r2SCAN gives Sr₂FeC₂N₂ (space group Ibam) a bulk elastic modulus of 104 GPa. r2SCAN gives niobium(II) oxide (NbO) (space group Pm3̄m) a bulk elastic modulus of 260 GPa. r2SCAN gives SnY₆P₃S₂ (space group C2/m) a bulk elastic modulus of 83 GPa. r²SCAN+U gives BaNdFe2O5 (space group Pmma) a bulk elastic modulus of 136 GPa. r2SCAN gives Co₅Ni intermetallic (space group C2/m) a bulk elastic modulus of 209 GPa. r2SCAN predicts that IrAuIn₄ intermetallic (space group P4/mmm) has a bulk elastic modulus of 96 GPa. r2SCAN gives the scandium aluminum arsenide Sc₆AlAs₂ (space group P6̄2m) a bulk elastic modulus of 80 GPa. r2SCAN gives rubidium lanthanum tungstate (RbLaW₂O₈) (space group C2/m) a bulk elastic modulus of 93 GPa. r2SCAN predicts that V₃AsO₉ (space group Cc) has a bulk elastic modulus of 10 GPa. r2SCAN predicts that the rhodium zinc silicide Rh₆Zn₅Si (space group Immm) has a bulk elastic modulus of 205 GPa. r2SCAN predicts that ZrNi8 (space group I4/mmm) has a bulk elastic modulus of 199 GPa. r2SCAN gives TaNb₁₄Ru intermetallic (space group P4/mmm) a bulk elastic modulus of 185 GPa.